DFT results

compound & space group & system & measured & functional & theoretical bandgap energy [eV] \\
\hline
Hg3STe2 & P3m1 & - & - & HSE06 & 0.0 \\
Pb$_{2}$SBr$_{2}$ & R$\bar{3}$m & - & - & rev-vdW-DF2 & 1.4 \\
Ni$_{2}$ZrSi$_{2}$ & I4/mmm & (100) biaxial strain, ε$_{∥}$ = +2%, ε$_{⊥}$ = 0 & - & rMS-RPBEl & 0.0 \\
GeHf$_{4}$C$_{4}$Sn & I$\bar{4}$ & at the lattice parameters of GeTa$_{4}$C$_{4}$Sn & - & HSE06 & 1.0 \\
Zn$_{2}$HgMgS$_{4}$ & I$\bar{4}$2m & - & - & HSE06 & 2.7 \\
MgKSbBr$_{2}$Cl$_{4}$ & C2 & - & - & M05 & 5.1 \\
Bi$_{6}$O$_{8}$S & R$\bar{3}$ & pressurized to 2.5 GPa & - & LDA & 1.6 \\
C$_{9}$H$_{6}$FeO$_{8}$ & P$\bar{1}$ & pressurized to 1.5 GPa & - & r²SCAN0 & 4.7 \\
cadmium zirconate & R$\bar{3}$ & - & - & HSE06 & 4.7 \\
calcium nitride & R$\bar{3}$c & - & Ca3N2 (α, anti-bixbyite, Ia-3): band gap = 1.55 eV & HSE06 & 1.7 \\
Cu$_{3}$HgPd & C2/c & - & - & HSE12 & 0.0 \\
C3H6NSb & C2/c & at 3 GPa & - & HSE06+D3(BJ) & 4.2 \\